Simulation summary

evGW0@r2SCAN run on KLaSe2 in R-3m finished: computed min. direct gap = 4.188 eV
HSE06 run on Lu2PBi in P4/nmm finished: E_form = -0.98 eV per atom
r2SCAN run on Sr2RuZnO6 in I4/m finished: computed band gap E_g = 0.00 eV
r2SCAN run on BeZnSi2As4 in I-42m finished: D_calc = 4.443 g/cm^3, mean nearest-neighbor separation = 2.300 Å, a = 5.423 Å, length of lattice vector c = 10.93 Å, mean Si-site bond distance (CN = 4) = 2.385 Å
PBEsol run on RuSnPb in Ima2 finished: E_form = 0.04 eV per atom
HSE12s run on WSBr4 in P-1 finished: computed band gap E_g = 2.12 eV
r2SCAN run on BaSCl in C2/m finished: electron effective mass m* = 0.90 mₑ
PBEsol run on 4H-SiC in P63mc finished: hole effective mass (harmonic mean over directions) = 0.623 mₑ [experiment: hole mass = 1 m_e (4H, 300 K)]
N12-SX run on Ge2Ga2S5 in P-3m1, -2.4% biaxial strain in the (0001) plane finished: computed band gap E_g = 0.00 eV
PET-MAD-S 1.6 (machine-learned potential) run on Sc6Zn5Si in Cmmm finished: E_form = -0.50 eV per atom
optPBE-vdW run on CaOF in C2/m finished: Hill shear modulus = 40.65 GPa, Young's modulus (Voigt–Reuss–Hill average) = 105.3 GPa, VRH Poisson's ratio = 0.296, v_L (polycrystal) = 6.760 km s⁻¹, aggregate shear-wave velocity V_S = 3.640 km s⁻¹
AK13 run on t-HfO2, uniaxial strain ε = -1.6% along [110] finished: computed min. direct gap = 5.457 eV [experiment: unstrained HfO2 (phase not stated): smallest direct gap = 5.9 eV]